Q: What does HSE06 ΔSCF on r2SCAN+rVV10 geometries give for a surface N atom (bonded to H and 3 Al; level with the adsorbate-free surface's top heavy atom) beside reacted EtSH (split into C2H5S (on Al) and H (on N)) on clean AlN(101̄0) (adsorbed at a surface density of 1.08 × 10¹⁴ per cm²) (remark: its lab check passed, but had no case like this; other products may be lower)?
A: The binding energy E_b of the nitrogen 1s level with respect to the vacuum level of the surface without adsorbates (calibrated to one measured line) is 402.37 eV and the N 1s BE shift from the substrate signal is 1.25 eV.

Task: estimate the r2SCAN+rVV10 result for an unsupported 5-cation-layer HfO₂ (1̄11) slab cleaved from the monoclinic P21/c phase (HCl uptake: 3 per 44 Å² per face) (remark: not checked against measurements).
Answer: average cation–Cl bond length for surface Cl coordinated to 1 cation 2.54 Å, avg. Bader charge of surface Cl (1-fold cation-coordinated) -0.67 e, mean bond distance from surface Cl to its 2 nearest-neighbor cations 2.54 Å, average Bader charge on surface Cl atoms bonded to 2 cations -0.64 e, mean bond distance from surface O to its 3 nearest-neighbor cations 2.06 Å and average Bader charge on surface O atoms bonded to 3 cations -1.28 e

Q: What does r2SCAN-D4/SMD//B3LYP-D4 give for aqueous-phase rupture of the Zr–N linkage in Zr(OH)₃-NHZr(OH)₃, a molecular model of surface-oxidised zirconium nitride, by water alone (hydrolysis in pure water, 3 additional explicit water molecules) (remark: this method missed its lab check; includes the metal's uptake of water; the metal may hold too few waters; forms with a further bridge, which can be much lower, were left out)?
A: The Gibbs energy change ΔG for forming the prereaction complex from the separated reactants at 25 °C is -130.0 kJ/mol and the free energy of the product complex with respect to the isolated reactants at 25 °C is -182.9 kJ/mol.

Q: What does scalar-relativistic r2SCAN give for an isolated pair of neutral Ni and Zr atoms (lowest electronic state found, positive if the Zr end is positive)?
A: The electric dipole moment at an internuclear distance of 2 Å is 1.93 D.

Q: What does RPBE//r2SCAN+rVV10 give for restructured a-Al₂O₃ with F after substituting 2 F for each of 0.9 O atoms per nm² (surface unit cell of 1.11 nm²) (remark: one patch of a glass that a learned potential made)?
A: The vacuum level shift relative to the unmodified surface, referenced to the electrostatic potential deep in the slab is -0.02 eV.

Task: estimate the r2SCAN meta-GGA result for an O atom (bonded to 1 In and 2 Ga at 1.82 to 2.17 Å) in InGaZnO₄ quenched into the amorphous state at 270 K ps⁻¹ (pristine, quenched model 6) (remark: such values missed their lab check; a learned potential made the glass).
Answer: ¹⁷O QCC (C_Q) 4.79 MHz and asymmetry η_Q of the quadrupole coupling tensor 0.72

Q: What does r2SCAN meta-GGA give for the polar Pca2₁ phase of Hf₀.₅Zr₀.₅O₂ with 6.25 cat.% Sc and compensating vacancies on 1.56% of O sites (single-domain (111) epitaxial film at 0% in-plane biaxial strain, single Hf₁₅Zr₁₅Sc₂O₆₃ SQS, 1 ∥ long axis, 3 ∥ polarization defined relative to the fluorite phase) (remark: not checked against measurements)?
A: The C11 is 362 GPa, the C22 is 392 GPa, the C33 is 395 GPa, the C23 is 130 GPa, the C13 is 108 GPa and the C12 is 142 GPa.

Q: What does HSE06+rVV10 on r2SCAN+rVV10 geometries give for one Re atom on free-standing graphene with a six-atom hole (one ring) (remark: the same calculation in r2SCAN+rVV10 missed its lab check; a second code binds it more weakly)?
A: The binding strength at the deepest site, measured from the isolated atom (positive if bound) is 8.24 eV.

Q: What does rev-vdW-DF2//r2SCAN+rVV10 give for the reaction Ge-H* + Ru(tmm)(CO)3 → Ge-Ru(CO)3(tmm·H)* (Ru(tmm)(CO)3 = tricarbonyl(trimethylenemethane)ruthenium) on H-covered Si₀.₅Ge₀.₅(100)-(2×1) in which both atoms of every dimer carry one H each (1.22 nm² surface unit cell) (remark: r2SCAN+rVV10 missed its lab check on barriers; from a constrained structure, not a true saddle; one random arrangement of the alloy)?
A: The activation barrier from the adsorbed state is 1.26 eV and the ΔE_TS (vs. separated reactants) is 0.87 eV.

Task: estimate the r2SCAN+rVV10 result for the reaction O-SiMe3* + N2O → O-SiMe2(OMe)* + N2 (oxidant's insertion; following O-H* + SiMe3(NMe2) → O-SiMe3* + HNMe2; the grafted Si is bonded to one O of the surface) on hydroxylated (101) surface of α-cristobalite SiO₂, 4.9 OH nm⁻², all single silanols (surface cell area 1.63 nm²) (remark: not checked against measurements).
Answer: adsorption energy before reaction, E(adsorbed) − E(separated) -0.31 eV, reaction energy ΔE, separated reactants → separated products -3.04 eV, reaction energy ΔE, separated reactants → separated products, at the most favorable site found -3.09 eV, reaction energy excluding product desorption (separated reactants to adsorbed products) -3.19 eV and desorption energy of the gas-phase product 0.15 eV

Task: estimate the rev-vdW-DF2 result for C₆H₆ adlayer on Al-terminated Al₃Ti(110) (1.87 nm² surface supercell) (remark: not checked against measurements; a forced packing, past saturation).
Answer: adsorption energy per adsorbate averaged over the adlayer, 3.2 per square nanometre, negative if bound 0.25 eV

Task: estimate the ωB97M-V with measured sublimation enthalpies result for the reaction MoO2(acac)2(g) + Zn(C2H5)2(g) → Mo(s) + Zn(g) + CHCCCH(g) + 2 C2H4(g) + 6 CO(g) + 7 H2(g) (acac: acetylacetonate) (remark: this method missed its lab check).
Answer: ΔH_r at 298 K 12.53 eV

Task: estimate the RPBE result for a regular Si-N bond near the interface of nitrided SiO2 on 4H-SiC(11-20) (0.8 Å into the 4H-SiC from interface 1, total charge 0, reaction: among the atoms of Si-N + HF, a step that breaks F-H and forms Si-F and N-H) (remark: one path at one site in one model; a more direct path may be much lower; not checked against measurements).
Answer: energy at the top of the minimum-energy path relative to the unreacted neutral site and isolated HF 2.21 eV

Q: What does scalar-relativistic r2SCAN give for an isolated pair of neutral Mo and Tc atoms (lowest electronic state found)?
A: The energy of the next electron configuration found above the lowest at 0.3 Å separation is 0.19 eV, the energy of the next electron configuration found above the lowest at 0.4 Å separation is 0.17 eV, the energy of the next electron configuration found above the lowest at 0.45 Å separation is 0.08 eV, the energy of the next electron configuration found above the lowest at 0.5 Å separation is 0.35 eV, the energy of the next electron configuration found above the lowest at 0.6 Å separation is 0.66 eV and the energy of the next electron configuration found above the lowest at 0.7 Å separation is 0.36 eV.

Task: estimate the B3LYP-D4/C-PCM with no outer waters result for the [In(C₁₀H₁₂N₂O₈)(H₂O)₂]⁻ anion in water (dodecahedral, singlet, ligand bound by 2 amine N and 4 carboxyl O; ligand, in any protonation state: ethylenediaminetetraacetate).
Answer: length of the shortest bond between In and a carboxyl O of the ligand 2.213 Å, longest In–O coordination bond length to a carboxyl donor atom 2.232 Å, bond length d(In–N) to the amine donor 2.460 Å, shortest In–OH2 bond length 2.451 Å and length of the longest indium–water bond 2.457 Å

Task: estimate the transition-state theory on ωB97M-V//r2SCAN+rVV10 result for the reaction Mo(CO)6 → MoC6O6(NH2)* (in which the surface's Si-N bond parts, with what it took from the surface in brackets) at a full inhibitor layer of benzenethiol (bound by PhSH + NH2* → C6H5S* + NH3; 3.4 per nm²), less one molecule per cell, on amorphous Si₃N₄ surface with 4.3 NH₂ nm⁻² and 4.3 NH nm⁻² (10 Pa gas pressure, 1.16 nm² cell) (remark: not checked against measurements; its edge-sharing tetrahedra may be unusually reactive; one patch of a glass that a learned potential made; the slab has a lower form; with estimated vibrations).
Answer: log10(k/s⁻¹) from the adsorbed state at 250 °C -5.0